1. ordered PdSi0.25Ge0.75 (No. 6): DFT (r2SCAN) cell length a 5.761 Å, b-axis length 3.512 Å, c lattice constant 6.255 Å, ρ 8.815 g/cm^3, avg. NN distance rNN 2.480 Å, lattice angle β of the conventional cell 90.06 deg